DFT results

CuSrP [P-6m2], (11-20) surface plane, 6.1-Å-thick slab; DFT (r2SCAN); valence band maximum below the vacuum level 3.53 eV
ZnLi₄N₂ [R-3m], (11-20) surface plane, 9.0-Å-thick slab; mBEEF; valence band maximum below the vacuum level 4.16 eV